Computed values

Q: What does optB88-vdW//rev-vdW-DF2 give for Ru(cyclo[CCHCHCHCH]) adsorbed on Ru(10-11) (remark: the same calculation in rev-vdW-DF2 missed its lab check)?
A: The formation energy w.r.t. Ru(s) + CH4(g) + H2(g) is 4.87 eV.

Task: estimate the HISS result for F occupying the oxygen site in a-InGaZnO4 cooled from the melt at 3 K/ps (O position, pre-defect bond distances (Å): 2.02 (Zn), 2.07 (In), 2.10 (Zn), 2.12 (In), E_C − E_F = 0, ref. ½F2 and ½O2) (remark: a learned potential made the glass; not checked against measurements; one site in one model).
Answer: defect formation energy E^f[X^q] for q = +1 -0.63 eV

Q: What does RPBE//rev-vdW-DF2 give for CH3C(CH)(CH3)NH2 adsorbed on Rh(111) (remark: the same calculation in rev-vdW-DF2 missed its lab check)?
A: The ΔE_form with CH4, NH3 and H2 gases as the energy reference is 3.91 eV.

Q: What does optB88-vdW//rev-vdW-DF2 give for atomic C adsorbed on Mo(110) precovered with 8.9 C per nm² (1.12 nm² cell) (remark: the same calculation in rev-vdW-DF2 missed its lab check on clean surfaces; the surface itself rearranges; the layer rearranges into a higher form than its reference, and a lower one may exist; the layer has a lower arrangement that the search missed; may include a further rebuilding of the surface)?
A: The formation energy relative to CH4(g) and H2(g) is 0.93 eV and the E_ads − E_ads(clean surface), positive if weaker is 0.01 eV.